First-principles data

With SG4, we obtain for the Ge$_\text{Ga}$ defect in MgLaPd$_2$Ga [I-4m2] (1 in 5) a density of states within about 0.4 eV of the Fermi level of 0.597 states/eV per atom. Calculations on HfZrSbAs [P-3m1] with r2SCAN+SOC yield a density of states within about 0.4 eV of the Fermi level of 0.291 states/eV per atom. With r2SCAN, we obtain for the Y$_\text{i}^{×}$ defect in CaY$_3$Ag$_4$ [P4/mmm] (32-atom cell) a density of states within about 0.4 eV of the Fermi level of 0.667 states/eV per atom. With HISS, we obtain for the V$_\text{Cu}^{×}$ defect in ZrNbCu$_2$Si$_4$ [P4mm] (32-atom cell) a density of states within about 0.4 eV of the Fermi level of 0.175 states/eV per atom. With N12, we obtain for the As$_\text{Sn}$ defect in GeSi$_2$C$_2$Sn [P6$_3$mc] (1 in 8) a density of states within about 0.4 eV of the Fermi level of 0.167 states/eV per atom. Calculations on Hf$_5$Zr$_2$N$_2$ [C2/m] with PBEsol yield a density of states within about 0.4 eV of the Fermi level of 0.857 states/eV per atom. Calculations on the Pb$_\text{Al}$ defect in HfTi$_2$Al$_4$ [I4/mmm] (1 in 16) with MS-PBEl yield a density of states within about 0.4 eV of the Fermi level of 0.665 states/eV per atom. With mBEEF, we obtain for TaNbRu5Co [P4/mmm] a density of states within about 0.4 eV of the Fermi level of 1.050 states/eV per atom. Calculations on the Zn$_\text{Ag}$ defect (site 3 of 3) in Ag$_3$Cu [P4/nmm] (1 in 24) with r2SCAN+SOC yield a density of states within about 0.4 eV of the Fermi level of 0.284 states/eV per atom. With r2SCAN, we obtain for the Si$_\text{Al}$ defect in Zr$_6$RhAl$_2$ [P-62m] (1 in 6) a density of states within about 0.4 eV of the Fermi level of 0.944 states/eV per atom. With LDA, we obtain for BaSrAgCuO$_4$ [Pmmm] a density of states within about 0.4 eV of the Fermi level of 0.275 states/eV per atom and an energy of mixing from Sr2AgCuO4 and Ba2AgCuO4 in the P4/mmm structure of 6.198 meV/atom. Calculations on the Sc$_\text{Ti}$ defect in TiPd$_2$Au$_4$ [C2/m] (1 in 4) with PBEsol yield a density of states within about 0.4 eV of the Fermi level of 0.505 states/eV per atom. With optB88-vdW, we obtain for Pt substituting for Co (site 2 of 2) in Co2NiCuAl4 [Pmm2] (1 in 8) a density of states within about 0.4 eV of the Fermi level of 0.403 states/eV per atom. Calculations on the P$_\text{Te}$ defect in ScTeSe [Cmcm] (25% P) with r2SCAN yield a density of states within about 0.4 eV of the Fermi level of 0.182 states/eV per atom. Calculations on the Zn$_\text{Y}^{×}$ defect in Y$_2$Pt$_3$ZnGa$_4$ [P-4m2] (30-atom cell) with HSE06 yield a density of states within about 0.4 eV of the Fermi level of 0.390 states/eV per atom. With LDA, we obtain for the V$_\text{Zr}^{×}$ defect in Zr$_2$MoSi$_6$ [C222] (36-atom cell) a density of states within about 0.4 eV of the Fermi level of 0.350 states/eV per atom. Calculations on the V$_\text{Ni}^{×}$ defect (site 2 of 4) in RhCoNi$_4$Al$_6$ [Pmm2] (24-atom cell) with r2SCAN+rVV10 yield a density of states within about 0.4 eV of the Fermi level of 0.350 states/eV per atom, a spin polarisation near the Fermi level of -0.04 %, a net spin moment of the cell of 2.878 μB and a largest spin moment on one atom of 1.095 μB. Calculations on SnSi$_6$C [P3m1] with GFN1-xTB (tight binding) yield a density of states within about 0.4 eV of the Fermi level of 0.362 states/eV per atom. With r2SCAN+SOC, we obtain for AuCu5Sn3Bi3 [P3m1] a density of states within about 0.4 eV of the Fermi level of 0.373 states/eV per atom. Calculations on Pt$_4$Cu$_5$ [I4/mmm] with r2SCAN yield a density of states within about 0.4 eV of the Fermi level of 0.703 states/eV per atom. Calculations on Heusler NbRu$_2$Al with HSE12s yield a density of states within about 0.4 eV of the Fermi level of 0.024 states/eV per atom. Calculations on Hf$_3$Zr$_5$Au$_8$In$_4$ [Amm2] with PBEsol yield a density of states within about 0.4 eV of the Fermi level of 0.572 states/eV per atom, a shear modulus (Hill average) of 62.00 GPa, a Young's modulus (Hill average) of 162.6 GPa, a highest zone-centre vibration of the computed cell of 205.4 cm⁻¹, an energy of mixing from Hf2Au2In and Zr2Au2In in the P42/mnm structure of 0.977 meV/atom and a Poisson's ratio (Hill average) of 0.311. With PBEsol, we obtain for Sc$_3$Ni$_4$P$_4$ [C2/m] a density of states within about 0.4 eV of the Fermi level of 0.364 states/eV per atom. With HSE12s, we obtain for the Ge$_\text{As}$ defect (next to 4 Ga) in Ga$_5$Al$_3$N$_6$As$_2$ [P3m1] (1 in 6) a density of states within about 0.4 eV of the Fermi level of 0.075 states/eV per atom.